Compound	Symmetry	Case	Theory	C vacancy formation energy with RPA correction [eV]
orthorhombic C₃Ta₂Ti	Immm, no. 71	neutral missing carbon atom (v_C)	r²SCAN with the RPA's correction	0.75
rhombohedral C₂TiV	R3̄m, no. 166	neutral missing carbon atom (Va_C)	r²SCAN with the RPA's correction	0.13